| formula | symmetry | functional | remark | result |
|---|---|---|---|---|
| SrLaCuS3 | #62 | r²SCAN | - | bulk modulus 68 GPa |
| TiNb3Mo4 | #47 | r²SCAN | - | mean Bader charge (Ti) 1.15 e; mean Bader charge (Nb) 0.53 e; mean Bader charge (Mo) -0.68 e |
| Sc2HfRu2 | Cmmm | r²SCAN | - | interband ε2 (3 eV) 14; interband ε2 (5 eV) 11 |
| Sc6Ni2Te | Immm | r²SCAN | - | net moment 0.06 μB per atom |
| La3C3Cl2 | #14 | r²SCAN | - | states at the Fermi level 0.32 per eV per atom |
| Ba2LaAu | #99 | r²SCAN | - | net spin moment (with spin-orbit coupling) 0.62 μB per formula unit |
| U6Fe16Si7C | #225 | r²SCAN | - | mean Bader charge (U) 1.25 e; mean Bader charge (Fe) -0.10 e; mean Bader charge (Si) -0.61 e; mean Bader charge (C) -1.68 e |
| NaCm(CO3)2 | #26 | r²SCAN | - | energy of formation -2.22 eV per atom |
| K4(H2P2O7)2·H2O | #15 | r²SCAN | - | nearest neighbours (H–O) 0.97 Å; nearest neighbours (P–O) 1.49 Å; nearest neighbours (K–O) 2.69 Å |
| CoNi5Pt2 | #139 | r²SCAN | - | states at Fermi level with spin-orbit coupling 1.04 per eV per atom; cohesive energy with spin-orbit coupling 4.75 eV/atom |
| Cs2(PF6)F2 | C2/m | r2SCAN + spin-orbit coupling | - | magnetic anisotropy constant 0.0044 MJ/m³; magnetic anisotropy energy 0.0032 meV per magnetic atom |
| Tl2YNpSe4 | #10 | r2SCAN+rVV10 | - | energy above hull 3 meV/atom; cohesive energy 4.58 eV/atom; density 7.44 g/cm³; formation energy with spin-orbit coupling -1.423 eV/atom |
| Rb3Cd2F7 | I4/mmm | r²SCAN | - | nearest neighbours (Cd–F) 2.20 Å; nearest neighbours (Rb–F) 2.73 Å |
| Hf6CrGa2 | P-62m | r²SCAN | - | plasma frequency 2.22 eV; rms Fermi velocity 2.46 ×10⁵ m/s; resistivity times mean free path 26.8 ×10⁻¹⁶ Ω m²; lowest plasma frequency 1.67 eV; highest plasma frequency 3.03 eV; resistivity times mean free path along best axis 16.5 ×10⁻¹⁶ Ω m² |
| C8H11ClCuN2O3S | #2 | r2SCAN+rVV10 | - | electron mass (at 4° from c) 13 m_e; electron mass (at 4° from a) 43 m_e |
| huntite-type TmAl3(BO3)4 | - | r²SCAN | - | electrons per atom (filled shells, O 2p) 5.0; band centre from the valence band top (filled shells, O 2p) -2.96 eV |
| LaMnNiP2 | #119 | r²SCAN | - | interband ε2 (3 eV) 8.9; interband ε2 (5 eV) 8.2 |
| Nb2Cr3Si | #166 | r²SCAN | - | reflectance (450 nm) 57 %; reflectance (550 nm) 59 %; reflectance (633 nm) 60 %; reflectance (650 nm) 61 % |
| Er2OS2 | P21/c | r2SCAN shifted to the HSE06 gap | 4f levels left out | onset of direct absorption at 1 per μm 3.76 eV; computed onset above band gap 0.12 eV; onset of direct absorption at 10 per μm 4.17 eV; direct absorption at 589 nm 0.00 per μm; efficiency of an ideal solar cell 0.5 μm thick by direct absorption 0.4 % |
| Co2RhGa4 | I4/mmm | r²SCAN | - | field gradient Vzz (Ga) 8.72 ×10²¹ V/m²; field gradient's asymmetry (Ga) 0.15; quadrupole coupling size (Ga) 36.0 MHz; highest NQR line (Ga) 18.1 MHz |
| Cs2ThS3 | #12 | r2SCAN+rVV10 shifted to the HSE06 gap | - | refractive index at long wavelengths 2.09; electronic permittivity 4.37; refractive index at 589 nm 2.18; birefringence at long wavelengths 0.038; birefringence at 589 nm 0.048; Abbe number 17 |
| K2CuBr2Cl | #63 | r2SCAN+rVV10 | - | electron mass (along a) 0.34 m_e; electron mass (along b) 0.51 m_e; electron mass (along c) 0.57 m_e |
| C10H7ClN4 | P-1 | HSE | - | computed least direct gap 3.53 eV; computed band gap with spin-orbit coupling 3.52 eV |
| CaLaPtGa | #38 | r²SCAN | - | reflectance (450 nm) 44 %; reflectance (550 nm) 49 %; reflectance (633 nm) 59 %; reflectance (650 nm) 61 % |